Computed values

An O atom (neighbours Ga at 1.85 Å (which has 4 O), Zn at 2.05 Å (5 O), In at 2.17 Å (5 O), In at 2.42 Å (5 O)) in amorphous InGaZnO4 (a-InGaZnO4) (defect-free, quenched sample 6, 1 eV broadening, energy scale calibrated to ZnO's measured peak) was studied in r2SCAN with a full core hole (remark: not checked against measurements; a learned potential made the glass), where its peak cross-section of the O K-edge absorption (1st of 4 peaks) equals 0.88 Mb, its peak cross-section of the O K-edge absorption (2nd of 4 peaks) equals 0.92 Mb, its peak cross-section of the O K-edge absorption (3rd of 4 peaks) equals 0.54 Mb and its peak cross-section of the O K-edge absorption (4th of 4 peaks) equals 0.54 Mb.
Interstitial Al in β-Si3N4 (space group P63/m) was studied in G0W0@r2SCAN + r2SCAN relaxation energies (remark: a lower state may be missing; a charge may not be stable; the host's gap may be too narrow; not converged with the cell's size; not checked against measurements), where its transition level above valence band (+2/+1) equals 1.66 eV.
Within scalar-relativistic r2SCAN, an isolated neutral Al–Ba atom pair (lowest electronic state found) is found to have a highest occupied orbital energy (0.25 Å apart) of -2.95 eV, a highest occupied orbital energy (0.3 Å apart) of -3.17 eV, a highest occupied orbital energy (0.35 Å apart) of -2.94 eV, a highest occupied orbital energy (0.4 Å apart) of -2.94 eV, a highest occupied orbital energy (0.45 Å apart) of -2.33 eV and a highest occupied orbital energy (0.5 Å apart) of -3.17 eV.
Within ωB97X-D3(BJ), the transition state of the gas-phase reaction Hf(CH3O)3Cp + HOSiH2OSiH2OH → Hf(OSiH2OSiH2OH)(CH3O)2Cp + CH3OH (singlet path; path: direct proton transfer from the second OH; second reactant: a molecular model of a pair of neighbouring silanols; surface modeled: silica) is found to have a magnitude of the imaginary frequency of 252 cm-1, a Hf-O distance (additional bond between the two reactants) of 2.35 Å, a Hf-O Mayer bond order (additional bond between the two reactants) of 0.42 and a total Hirshfeld charge on the first reactant's atoms of -0.02 e.
Within rev-vdW-DF2, conversion of the ring species cyclo[C(CHCH)CH(O)CHCHCHCH]* to cyclo[C(CHC)CH(O)CHCHCHCH]* with release of H* onto Ru(10-11) (remark: not checked against measurements) is found to have a reaction energy (each species adsorbed separately) of -0.42 eV.
Within LDA on r2SCAN+rVV10 geometries, a vacuum-separated HfO2 (100) slab containing 2 cation planes and constructed from the non-centrosymmetric orthorhombic structure (space group Pca2_1) (polar axis c, bare) (remark: not checked against measurements; the film left that phase as it relaxed, and what it became depends on the search) is found to have an excess energy per surface area (mean of both faces, relative to the crystal) of 1.678 J/m², an energy relative to the bulk monoclinic (P21/c) phase of 1371.5 meV per cation and a magnitude of the difference between its faces' vacuum levels of 0.00 eV.
An O atom (bonded to 3 Ga; 3.85 Å from the defect) at an O vacancy (charge +2; the missing O was bonded to 4 Ga; nearest metals Ga at 1.9 Å, Ga at 2.1 Å, Ga at 2.4 Å, Ga at 2.6 Å and Ga at 3.1 Å) in amorphous Ga2O3 (a-Ga2O3) was studied in r²SCAN (remark: such values missed their lab check; a learned potential made the glass), where its quadrupole coupling C_Q of ¹⁷O equals 6.89 MHz and its field-gradient asymmetry η equals 0.47.
Within r²SCAN, Ag impurity at the Sigma 3 (111) symmetric tilt boundary about [1-10] in bcc Mo (one solute atom per 0.69 nm²) (remark: only its sign was checked against measurements) is found to have a Rice-Wang change in the work of separation per solute atom (negative if embrittling) (solute left where the cleavage finds it) of -0.79 eV and a change in the work of separation per area (solute left where the cleavage finds it) of -0.18 J/m².
zirconium-alloyed rutile TiO2 containing 1 Zr in place of Ti per 8 formula units ((110) film clamped to the lattice of MoO2, space group Cm, the ideal rutile cell's axes a ≤ b) was studied in GGA-PBEsol (remark: not checked against measurements; for one orientation of the dopants), where its lattice constant a equals 4.785 Å, its lattice constant b equals 4.785 Å, its lattice constant c equals 2.773 Å, its volume per formula unit equals 31.72 Å³ and its largest deviation of a cell angle from 90° equals 2.3 degrees.
The reaction O-SiMe3* + OH → O-SiMe2(CH2)* + H2O (hydrogen abstraction by a radical; following O-H* + SiMe3(NMe2) → O-SiMe3* + HNMe2; the grafted Si is bonded to one O of the surface) on α-cristobalite SiO2(101) with 4.9 single silanols per nm² (1.63 nm² cell) was studied in ωB97M-V//r2SCAN+rVV10 with a CCSD(T) cluster correction (remark: not checked against measurements; no saddle was found), where its overall barrier (largest rise from any state to a later one, desorption included) equals 0.10 eV.
Interstitial Fe next to interstitial H in diamond cubic Si (space group Fd-3m) (net spin 2 μB at charge +1 and 3 μB at charge 0, in a metastable form at charge +1) was studied in r²SCAN (remark: the spin is unsure; such values missed their lab check), where its relaxation energy (charge +1, from the geometry of charge 0) equals 0.06 eV, its Huang Rhys factor (charge +1, from the geometry of charge 0) equals 2.8, its effective phonon energy (charge +1, along the +1/0 configuration coordinate) equals 23 meV, its relaxation energy (charge 0, from the geometry of charge +1) equals 0.07 eV, its Huang Rhys factor (charge 0, from the geometry of charge +1) equals 2.9 and its effective phonon energy (charge 0, along the +1/0 configuration coordinate) equals 24 meV.
Within B2GP-PLYP-D3(BJ)//ωB97X-D3(BJ), the gas-phase dissociative ionization e⁻ + MgH(NHMe) → Mg(NHMe)⁺ + H + 2 e⁻ (remark: not checked against measurements) is found to have a thermochemical threshold energy at 0 K of 9.88 eV.
Within HSE, aluminum substituting for tin (Al_Sn) in tetragonal rutile SnO2 (charge 0, spin 1/2, about C2v symmetry, nucleus: Al with 6 O at 1.85 to 2.12 Å, part of the defect, 2.12 Å from the atom with the most spin) is found to have a quadrupole coupling eQVzz/h of ²⁷Al of -3.34 MHz, a field-gradient asymmetry η of 0.23, a net spin on the atom (in its Voronoi cell) of -0.007 electrons, a net s spin on the atom (in its PAW sphere) of -0.001 electrons, a net p spin on the atom (in its PAW sphere) of -0.003 electrons and a net d spin on the atom (in its PAW sphere) of -0.002 electrons.
Within PBEsol + Boltzmann transport, Cu2TiAl (space group #225) (remark: the same calculation in r2SCAN missed its lab check) is found to have a phonon-limited resistivity at 295 K of 16.3 μΩ cm, a phonon-limited resistivity at 373 K of 20.8 μΩ cm and a phonon-limited resistivity at 673 K of 38.3 μΩ cm.
Within RPBE, interstitial oxygen at the Σ3 (111)[1-10] symmetric tilt GB in RuAl (CsCl structure type) (one solute atom per 0.62 nm²) (remark: not checked against measurements; the fracture surfaces are metastable) is found to have a Rice-Wang change in the work of separation per solute atom (negative if embrittling) (solute at its most stable site on either fracture surface) of -1.44 eV.
Within scalar-relativistic MP2, an isolated neutral H–Zr atom pair (lowest electronic state found, spin-unrestricted) (remark: unlike r2SCAN's) is found to have a net number of unpaired spins (0.35 Å apart) of 3, a net number of unpaired spins (0.4 Å apart) of 3, a net number of unpaired spins (0.6 Å apart) of 1, a net number of unpaired spins (0.7 Å apart) of 1, a net number of unpaired spins (1.2 Å apart) of 1 and a net number of unpaired spins (1.3 Å apart) of 1.